DFT results

Compound; Space group; System; Theory; Total magnetic moment per atom [μB per atom]
cubic CrSn4; Im-3m; at the lattice parameters of CrAl4; hybrid DFT (HSE06); 0.5
cubic Co8N; Fm-3m; sheared by +4.5% between the [001] and [110] axes; PBEsol+SOC; 1.3